DFT results

CaCuAs (112̄0) (No. 187), 6.1 Å thick film
functional: r2SCAN+rVV10
remark: doubtful: it includes the strain energy of another functional's geometry
E_surf: 1.3 J/m2

BiTe₂ (No. 12), ultrathin sheet, 1L
functional: TM
EA: 4.1 eV

Mg₂YAs₂ (0001) (No. 164), 13.7 Å thick film
functional: DFT-r2SCAN
work function: 2.1 eV

Ta₂W₃ (No. 123), titanium atom occupying a tungsten lattice site (site 3 of 4), 1 out of 24
functional: r2SCAN+SOC
electronic density of states near the Fermi level (within about 0.4 eV): 0.657 states/eV per atom

Nb₃Hg₂ (No. 139)
functional: PET-MAD-S 1.6 (machine-learned potential)
bulk modulus: 120 GPa

InGa₇Sb₈ (No. 25), neutral lithium interstitial, 32-atom cell, chemical potentials of the pure elements
functional: DFT-r2SCAN
remark: doubtful: it includes the strain energy of another functional's geometry
ΔEf: -0.1 eV

Sr₂SiO₄ (001) (No. 70), 12.9 Å thick film
functional: DFT-PBEsol
E_surf: 0.7 J/m2

InGa₄BP₆ (No. 1), neutral vacancy on the phosphorus sublattice (site 4 of 6), 24-atom cell, chemical potentials of the pure elements
functional: DFT-PBEsol
ΔEf: 2.4 eV

Li2O (Fm-3m), P substituting for O, 1 in 16
functional: DFT (LDA)
total spin magnetic moment of the cell: 1 Bohr magnetons
max. atomic spin moment ms: 0.442 Bohr magnetons

HgZnS₂ (No. 31)
functional: PET-MAD-S 1.6 (machine-learned potential)
formation enthalpy: -0.6 eV atom⁻¹

HfZr₂SiC₄ (112̄0) (No. 156), 6.9 Å thick film
functional: vdW-DF2
EA: 3.3 eV

Mg₂NiAg (No. 225), gold atom occupying a silver lattice site, 1 out of 8
functional: DFT-PBEsol
electronic density of states near the Fermi level (within about 0.4 eV): 0.421 states/eV per atom